Computed values

SrMn2F6 (P-31m) / BEEF-vdW / net magnetic moment μ: 1.11 μB/atom
TiWS2Te2 (P-6m2), uniaxial strain ε = +2% along [11-20] / r²SCAN (remark: doubtful: the cells may be in different spin or electronic states, so their differences needn't come from the stated change) / net magnetic moment μ: 0.03 μB/atom
FeCu4S4 (I-42m), at 4.5 GPa / GGA-PBEsol / net magnetic moment μ: 0.44 μB/atom
Fe5Ga (C2/m), uniaxial strain ε = +0.8% along [010] / HSE / net magnetic moment μ: 2.34 μB/atom
Rb2VBr4I2 (C2/m) / GGA-PBEsol / net magnetic moment μ: 0.11 μB/atom
TiMnTe4 (P-3m1), at p = 1 GPa / r²SCAN / net magnetic moment μ: 0.51 μB/atom
Pd4CuIn (P3m1) / HSEsol (remark: doubtful) / net magnetic moment μ: 0.14 μB/atom
ZrVSe2Te2 (P3m1) / r²SCAN+rVV10+SOC / net magnetic moment μ: 0.21 μB/atom
Co6ZnGaPb4 (P6/mmm) / HSE12s (remark: doubtful: the cell isn't fully relaxed) / net magnetic moment μ: 0.97 μB/atom
VMnRu2 (P4/mmm) / r²SCAN-L / net magnetic moment μ: 0.93 μB/atom
MnRu2Ga (R-3m) / GGA-PBEsol / net magnetic moment μ: 0.00 μB/atom
InMnGaF6 (P312), +3% biaxial strain in (0001), no Poisson relaxation / HSE / net magnetic moment μ: 0.56 μB/atom
LaCoCd5 (P4/mmm), on the lattice of LaCoIn5 / HSE (remark: doubtful: the cells may be in different spin or electronic states, so their differences needn't come from the stated change) / net magnetic moment μ: 0.29 μB/atom
Pd7Ni (Fm-3m) / DFT-LDA / net magnetic moment μ: 0.28 μB/atom
CsNdO2 (R-3m), at p = 2 GPa / vdW-DF2 / net magnetic moment μ: 0.75 μB/atom
γ′-trinickel aluminide, (001)-plane biaxial strain: -0.8% / GGA-PBEsol / net magnetic moment μ: 0.17 μB/atom; vs observed: unstrained Ni3Al (L12, Pm-3m): saturation moment per atom 0.0575 μB